Calculated properties

Ti3HfCN3 in R3m, zirconium incorporated on the hafnium sublattice, site fraction 1/4
functional: r²SCAN
lattice constant a: 3.075 Å
lattice constant c: 30.02 Å
mean distance from the doped site to its 6 nearest neighbours: 2.237 Å
change in volume per atom: 0.202 %

Pb7S6Se in C2/m
functional: GGA-PBEsol
computed smallest direct gap: 0.324 eV